tetragonal Sc3ZnAl2 (101) [P4/mmm], 12.5 Å thin film | LDA | N(E) within ~0.2 eV of E_F: 0.875 states/eV per atom
orthorhombic Sc2SbBi [Pbcm], Se atom occupying a Bi lattice site, 1 in every 8 substituted | r2SCAN+SOC (remark: doubtful: it includes the strain energy of another functional's geometry) | substitution energy E_sub: -1.81 eV